Computed values

formula	symmetry	functional	remark	mixing enthalpy with respect to I-42m PbCaTi2O6 and I-42m PbCaZr2O6 [meV/atom]
tetragonal TiZrCaPbO6	I-4, no. 82	SevenNet-l3i5+D3(BJ) (machine-learned potential)	doubtful: the cell and its end members may not have kept one structure	3.301